DFT results

Compound; Case; Theory; Remark; E_b (positive = bound) vs. H_i at 9.1 Å depth in InP, E_F = (E_V + E_C)/2 of InP [eV]; H trapping energy relative to the H interstitial 9.1 Å into InP (positive = bound), E_F = E_C of InP [eV]
interfacial In dangling bond backed by two P and one O, with H added, in Al₂O₃ on In-terminated InP(001); InP side of interface 2 with Al₂O₃ (lower InP(001) face, cation-terminated), distance 0.3 Å; HSE06; "one site in one model; the defect moves or rebonds away from this site; a lower structure may be missing; not checked against measurements"; 0.23; 1.46